Computed values

HfGe in Pnma, point defect B<sub>i</sub> | r2SCAN | binding energy (BE) of one additional B atom: -1.78 eV | excess volume of the cell with one added B atom over the pristine cell: 9.8 Å³ | change in the cell's net magnetic moment due to a single boron interstitial: 0.00 Bohr magnetons
α-ThSi2-type LaGe<sub>2</sub> in I4<sub>1</sub>/amd, (103) facet | r2SCAN | vacuum work function: 4.02 eV
RbAg<sub>7</sub>Ta<sub>4</sub>Nb<sub>4</sub>O<sub>24</sub> in I4mm, (100) facet | r2SCAN | surface energy σ: 1.38 J m⁻²
SrNi5P2 in Immm | r2SCAN (remark: the magnetic order is undecided) | largest site-resolved magnetic moment: 0.14 Bohr magnetons | saturation magnetisation μ_0M_s: 0.05 T | spin polarization ratio at the Fermi energy (absolute value): 15 % | ferromagnetic stabilization energy relative to the lowest competing magnetic order: 1 meV per magnetic atom
KBaMg2Si2 in P4mm | r2SCAN | ΔH<sub>f</sub>: -0.25 eV per atom
Rb<sub>6</sub>OBr<sub>4</sub> in R-3c | TDDFT on the F centre (PBE0, in an embedded cluster) | average TD-DFT excitation energy of the F-center absorption band: 2.01 eV | TDDFT transition energy of the lowest F-center sub-band: 1.81 eV | energy splitting ΔE of the F center's optical absorption band in TDDFT: 0.45 eV
Cu<sub>2</sub>ZnSiSeS<sub>3</sub> in P1, (1-11) facet | r2SCAN+rVV10 (remark: from the mean of two faces 0.8 eV apart; a learned potential puts a cut that couldn't be used 0.15 J/m² lower) | ionization potential (semilocal DFT): 6.16 eV | E<sub>vac</sub> − E<sub>CBM</sub> (semilocal DFT): 4.34 eV
MoSiB in Cmcm, (150) surface | the study of adsorption in BEEF-vdW (on RPBE's structures) | BEEF-vdW ensemble uncertainty in the H adsorption energy: 0.08 eV | BEEF-vdW ensemble standard deviation of the CO adsorption energy: 0.11 eV | standard deviation of E<sub>ads</sub>(H) − E<sub>ads</sub>(CO) over the BEEF-vdW ensemble: 0.09 eV
AgMgInSe3 in Cm | r2SCAN+rVV10 | ρ<sub>calc</sub>: 4.94 g/cc | E<sub>compound</sub> − E<sub>competing</sub> phases: 24 meV per atom | cohesive energy per atom: 3.41 eV per atom
ordered Hf<sub>0.8</sub>Ti<sub>0.2</sub>N in R-3m, point defect H<sub>i</sub> | r2SCAN | binding energy (BE) of one additional H atom: -1.45 eV | excess volume of the cell with one added H atom over the pristine cell: 3.3 Å³ | change in the cell's net magnetic moment due to a single hydrogen interstitial: 0.00 Bohr magnetons
β-Ca2SiO4 in P21/c | G0W0 with the Bethe-Salpeter equation (from r2SCAN) | calculated optical bandgap at the G0W0/BSE level: 7.14 eV | lowest direct excitonic transition energy from G₀W₀ and the Bethe–Salpeter equation: 7.14 eV | calculated E<sub>b</sub> of the optical-gap exciton: 0.71 eV
RbScS<sub>2</sub> in P6<sub>3</sub>/mmc | r2SCAN | total magnetic moment per atom: 0.00 μ_B/atom